Computed values

Q: What does rev-vdW-DF2 give for Ru(CO)₄* on NH-precovered Ru(0001), 7.9 NH nm⁻² (1.02 nm² cell) (remark: this method missed its lab check on clean surfaces; a ligand is bound by another atom than usual; the layer rearranges into a higher form than its reference, and a lower one may exist)?
A: The surface binding energy of the adsorbate, Eb (negative if bound) is -3.52 eV.